When perovskite BaZrO3 with 1 Bi for Ba and 1 K for Ba in 8 formula units (lowest arrangement found, stress-free, space group Pm, pseudocubic axes a ≤ b ≤ c) is calculated with LDA (remark: not checked against measurements; the cell is polar, so this may be a frozen ferroelectric's response; includes local shifts around the defects), the ionic polarisation using formal charges is 15.9 μC/cm².
When TiO2:Sc,P (rutile, 1 Sc_Ti + 1 P_Ti in 16 f.u.) (lowest arrangement found, stress-free, space group Cm, the ideal rutile cell's axes a ≤ b) is calculated with PBEsol (remark: not checked against measurements; functionals disagree on whether it's polar; the cell is polar, so this may be a frozen ferroelectric's response; undoped rutile TiO2 comes out much too soft; includes local shifts around the defects), the ionic polarisation using formal charges is 6.9 μC/cm².